Calculations on cubic iron monosilicide (P2$_1$3) (constrained to the RuSi lattice) with LAK yield a density of states within about 0.2 eV of the Fermi energy of 0.463 states/eV per atom, a spin polarisation near the Fermi level of -41.12 % and a highest spin moment of any atom of 2.430 μB. As measured, unstrained GaSb (F-43m) has a density of 5.62 g/cm³ (298 K). With DFT-PBEsol, we obtain for wurtzite gallium(III) antimonide (-0.5% uniaxial deformation along [11$\bar{2}$0]) a cell length a of 4.307 Å, a cell length c of 7.104 Å, a density of 5.590 g/cm³, a mean nearest-neighbour (NN) spacing of 2.639 Å, a minimum first-shell coordination distance d$_{min}$ of Ga of 2.639 Å and a longest Ga bond length in the first coordination shell of 2.654 Å. Calculations on hexagonal La$_2$MgPb (P6$_3$/mmc) with MACE-MPA-0 (machine-learned potential) yield a G$_{VRH}$ of 12.14 GPa, a Young's modulus (Voigt–Reuss–Hill average) of 32.89 GPa, an elastic modulus C$_{11}$ of 51.15 GPa, an elastic modulus C$_{12}$ of 30.79 GPa, an elastic modulus C$_{13}$ of 29.59 GPa and an elastic modulus C$_{33}$ of 57.81 GPa. With PBE+D3(BJ), we obtain for trigonal In$_4$Te$_2$SeS (P3m1) (remark: doubtful) a density of 5.451 g/cm³.